DFT results

| Formula | Symmetry | Theory | Remark | Enthalpy of mixing ΔH_mix from the I-42d end members BeSnSb2 and BePbSb2 [meV atom⁻¹] |
|---|---|---|---|---|
| Be2SnPbSb4 | I-4, No. 82 | PBEsol+D3(BJ) | doubtful: it includes the strain energy of another functional's geometry | 0.581 |